With r2SCAN molecular dynamics, we obtain for the recoil ejection of F from the surface of Si(100)-(2×1), with one OH and one H on each dimer, and every OH on the same side of the row, then modified (OH replaced by F: 2.5 per nm²) (kick along the outward normal to the F atom, which has 1 F-Si bond to the surface and lies 0.60 Å below the highest atom, 1.18 nm² cell at 0 K) (remark: this method missed its lab check on differences between elements' cohesive energies) a threshold recoil energy of 6.70 eV and a recoil-threshold to frozen-atom-removal energy ratio of 1.16.